Computed values

* Al2CuF2O7Si2 (#62), neutral O vacancy, Wyckoff position 8d at (0.24, 0.65, 0.47), in the O-rich limit: r2SCAN defect formation energy 5.75 eV
* CrCs2F10H4 (#14), (10-1) facet, top layer F, then F and H: r2SCAN+U surface energy 0.16 J/m²
* 2H-WS2 (P63/mmc), interstitial Na, in the growth that favours it most: r2SCAN+rVV10 with HSE06 band edges formation energy with Fermi level in mid gap 0.96 eV
* B4NdOs4 (#86), (100) facet, top layer half a plane of Nd, then Os: r2SCAN work function 3.54 eV
* X1-Lu2O5Si, Cl-on-O substitution, Wyckoff position 4e (0.29, 0.06, 0.3), at the chemical potential limit most favorable to the defect: r2SCAN with HSE06 band edges formation energy with Fermi level in mid gap 2.06 eV
* AlB6O18Sr6Y (#148), Be-on-B substitution: r2SCAN with HSE06 band edges unpaired electrons (charge +1) 0.00, unpaired electrons (charge 0) 1, unpaired electrons (charge -1) 0.00
* La(H2PO2)3·H2O (#2): r2SCAN+rVV10 exfoliation energy 21.6 meV/Å², exfoliation energy 36 meV/atom, exfoliation energy without relaxing the layer 26.8 meV/Å², layer ionisation energy 6.53 eV
* P14Sr3 (#14), O-on-P substitution, at (0.25, 0.0, 0.68) on a 4e lattice site: r2SCAN with HSE06 band edges unpaired electrons (charge +1) 0.00, unpaired electrons (charge 0) 1, unpaired electrons (charge -1) 0.00, unpaired electrons (charge -2) 1, unpaired electrons (charge -3) 0.00
* AgSb3Zr5 (#193), (0001) facet, top layer Zr3Sb3, then Zr2Ag: r2SCAN work function 3.73 eV
* B2BiFO4 (#145), (2-1-11) facet, top layer O, then O and O, from the bulk band edges: HSE06 ionization potential 8.10 eV
* AgCuGeHgS4 (#82), vanadium-on-Cu substitution: HSE06 (remark: further charges may be stable) transition level above valence band (+2/+1) 0.64 eV, transition level below conduction band (+2/+1) 0.40 eV
* CaO3V (#2), (110) facet, top layer O, then O and Ca: r2SCAN+U outer atoms move out from slab middle (O) 0.07 Å